[r2SCAN+rVV10//rev-vdW-DF2] decomposition of adsorbed RuO(acac) to adsorbed Ru(acac) and an adsorbed O atom on Ru(0001), acac: acetylacetonate (remark: the same calculation in rev-vdW-DF2 missed its lab check): activation energy (Ea) relative to the adsorbed reactant state = 0.63 eV
[r2SCAN+rVV10//rev-vdW-DF2] the reaction MoOI* → MoI* + O* on Mo(111) (remark: the same calculation in rev-vdW-DF2 missed its lab check): activation energy (Ea) relative to the adsorbed reactant state = 0.99 eV